Computed values

Calculations on Al/P co-substituted Pca2₁ HfO2 (Al on 3.12% of cation sites, P on 3.12% of cation sites) (stress-free, one quasi-random Hf30AlPO64 cell, uniform polarization reversal through the tetragonal structure) with r²SCAN+rVV10 (remark: a more distorted form of the stress-free polar phase is lower; the tetragonal structure is distorted) yield a volume per cation at the transition state of 33.18 Å³ and a calculated band gap (at the transition state) of 4.35 eV. Calculations on polar orthorhombic (Pca21) ZrO2 with Zn on 3.12% of the cation sites and compensating vacancies on 1.56% of the O sites ((111) film at 0% biaxial strain, one quasi-random Zr31ZnO63 cell, uniform polarization reversal with the polar and spacer layers swapping roles) with r²SCAN+rVV10 yield a volume per cation at the transition state of 34.02 Å³ and a calculated band gap (at the transition state) of 4.15 eV. Calculations on Pbcn-phase HfO2 with La and V substituting 3.12% and 3.12% of the cations, respectively (stress-free, one quasi-random Hf30LaVO64 cell) with r²SCAN+rVV10 yield a volume per cation of 36.43 Å³. Calculations on AlN with 33.3% cation-site Y doping in the layered-hexagonal (h-BN-type) phase, layers held planar (clamped to the wurtzite phase's (0001) plane at +3% biaxial strain, one quasi-random Al32Y16N48 cell) with r²SCAN+rVV10 yield a volume per cation of 24.04 Å³, a lattice constant ratio (c/a) of 1.357 and a σ_in-plane, mean (+ tensile, − compressive) of -6.4 GPa. Calculations on Hf0.5Zr0.5O2 in the antipolar Pbca structure, dual-substituted on the cation sublattice with 12.5% Y and 6.25% W (stress-free, one quasi-random Hf13Zr13Y4W2O64 cell) with r²SCAN+rVV10 yield a volume per cation of 33.77 Å³. Calculations on the polar Pca2₁ phase of HfO2 with 6.25 cat.% La and compensating vacancies on 1.56% of O sites (clamped to the polar phase's (111) plane at -3% biaxial strain, in its own lowest orientation, one quasi-random Hf30La2O63 cell) with r²SCAN+rVV10 yield a volume per cation of 32.85 Å³ and a σ_in-plane, mean (+ tensile, − compressive) of -12.0 GPa. Calculations on ZnO with 8.33% cation-site Be doping in the layered-hexagonal (h-BN-type) phase, layers held planar (clamped to the wurtzite phase's (0001) plane at +2% biaxial strain, one quasi-random Zn44Be4O48 cell) with r²SCAN+rVV10 yield a volume per cation of 21.54 Å³, a lattice constant ratio (c/a) of 1.460 and a σ_in-plane, mean (+ tensile, − compressive) of -9.5 GPa. Calculations on the polar Pca2₁ phase of ZrO2 with 6.25 cat.% Ga and compensating vacancies on 1.56% of O sites ((111) film at 0% biaxial strain, one quasi-random Zr30Ga2O63 cell, lowest unconstrained path found for polarization reversal in 32 formula units) with r²SCAN+rVV10 yield a volume per cation at the transition state of 33.94 Å³ and a calculated band gap (at the transition state) of 4.01 eV. With r²SCAN+rVV10, we obtain for Pbcn-phase Hf0.5Zr0.5O2 with Ge and Ti substituting 3.12% and 3.12% of the cations, respectively (stress-free, one quasi-random Hf15Zr15GeTiO64 cell) a volume per cation of 35.91 Å³. With r²SCAN+rVV10, we obtain for Be:HfO2 in the non-polar Pbcn phase, with Be on 3.12% of cation sites and compensating V_O on 1.56% of O sites (clamped to the polar phase's (001) plane at -2% biaxial strain, in its own lowest orientation, one quasi-random Hf31BeO63 cell) a volume per cation of 36.01 Å³ and a σ_in-plane, mean (+ tensile, − compressive) of -2.0 GPa. With r²SCAN+rVV10, we obtain for cubic zinc-blende ZnO with Y substituted on 4.17% of the cation sites and 2.08% of the cation sites left vacant for charge compensation (stress-free, one quasi-random Zn45Y2O48 cell) a volume per cation of 23.50 Å³. Calculations on Ca/W co-substituted Pca2₁ HfO2 (Ca on 6.25% of cation sites, W on 6.25% of cation sites) (stress-free, one quasi-random Hf28Ca2W2O64 cell, lowest unconstrained path found for polarization reversal in 32 formula units) with r²SCAN+rVV10 yield a volume per cation at the transition state of 33.54 Å³ and a calculated band gap (at the transition state) of 3.04 eV. With r²SCAN+rVV10, we obtain for Zn-Hf co-doped wurtzite GaN with 8.33% Zn and 8.33% Hf on the cation sites ((0001) film at -2% biaxial strain, one quasi-random Ga40Zn4Hf4N48 cell, lowest unconstrained path found for polarization reversal in 48 formula units) a volume per cation at the transition state of 23.26 Å³, a c/a (TS) of 1.710 and a calculated band gap (at the transition state) of 2.03 eV. Calculations on the noncentrosymmetric orthorhombic Pca2₁ polymorph of ZrO2 ((101) film at -3% biaxial strain, uniform polarization reversal through the tetragonal structure) with r²SCAN+rVV10 yield a volume per cation at the transition state of 33.85 Å³ and a calculated band gap (at the transition state) of 4.63 eV. Calculations on B3-type GaN with Nd at 25% cation-site occupancy (stress-free, one quasi-random Ga36Nd12N48 cell) with r²SCAN+rVV10 yield a volume per cation of 26.29 Å³. With r²SCAN+rVV10, we obtain for antipolar o-Hf0.5Zr0.5O2 (Pbca) with uncompensated V_O on 1.56% of O sites (clamped to the polar phase's (111) plane at +2% biaxial strain, in its own lowest orientation, one quasi-random Hf16Zr16O63 cell) a volume per cation of 34.08 Å³ and a σ_in-plane, mean (+ tensile, − compressive) of 8.4 GPa. Calculations on Be-Sn co-doped wurtzite AlN with 25% Be and 25% Sn on the cation sites (stress-free, one quasi-random Al24Be12Sn12N48 cell, lowest unconstrained path found for polarization reversal in 48 formula units) with r²SCAN+rVV10 yield a volume per cation at the transition state of 21.85 Å³, a c/a (TS) of 1.604 and a calculated band gap (at the transition state) of 1.92 eV. Calculations on layered hexagonal (held flat) GaN with Mg on 16.7% of the cation sites and Ge on 16.7% of the cation sites (stress-free, one quasi-random Ga32Mg8Ge8N48 cell) with r²SCAN+rVV10 yield a volume per cation of 22.12 Å³ and a lattice constant ratio (c/a) of 1.367. Calculations on polar orthorhombic (Pca21) ZrO2 with Sr on 6.25% of the cation sites and compensating vacancies on 3.12% of the O sites (clamped to the polar phase's (001) plane at +2% biaxial strain, in its own lowest orientation, one quasi-random Zr30Sr2O62 cell) with r²SCAN+rVV10 yield a volume per cation of 35.00 Å³ and a σ_in-plane, mean (+ tensile, − compressive) of 4.3 GPa. With r²SCAN+rVV10, we obtain for zinc blende AlN with Zn on 25% of the cation sites and Mo on 8.33% of the cation sites (stress-free, one quasi-random Al32Zn12Mo4N48 cell) a volume per cation of 22.02 Å³. With r²SCAN+rVV10, we obtain for antipolar orthorhombic HfO2 (space group Pbca) with an anion-site N fraction of 3.12% and a compensating O-site vacancy fraction of 1.56% (clamped to the polar phase's (001) plane at -2% biaxial strain, in its own lowest orientation, Hf32O61N2 cell) a volume per cation of 32.96 Å³ and a σ_in-plane, mean (+ tensile, − compressive) of -0.6 GPa. Calculations on wurtzite ZnO with Zr on 2.08% of the cation sites and compensating vacancies on 2.08% of the cation sites (stress-free, one quasi-random Zn46ZrO48 cell, uniform polarization reversal through the layered hexagonal structure) with r²SCAN+rVV10 yield a volume per cation at the transition state of 22.57 Å³, a c/a (TS) of 1.309 and a calculated band gap (at the transition state) of 1.46 eV. Calculations on Ca/Mo co-substituted Pca2₁ HfO2 (Ca on 3.12% of cation sites, Mo on 3.12% of cation sites) (stress-free, one quasi-random Hf30CaMoO64 cell, uniform polarization reversal with the polar and spacer layers swapping roles) with r²SCAN+rVV10 (remark: another path to the same state is lower) yield a volume per cation at the transition state of 35.35 Å³ and a calculated band gap (at the transition state) of 2.56 eV. With r²SCAN+rVV10, we obtain for magnesium-doped tetragonal Hf0.5Zr0.5O2 (space group P42/nmc) with Mg on 6.25% of its cation sites and compensating vacancies on 3.12% of its O sites (clamped to the polar phase's (111) plane at -2% biaxial strain, in its own lowest orientation, one quasi-random Hf15Zr15Mg2O62 cell) (remark: the tetragonal cell is distorted, and is tetragonal only on average) a volume per cation of 33.13 Å³ and a σ_in-plane, mean (+ tensile, − compressive) of -1.2 GPa.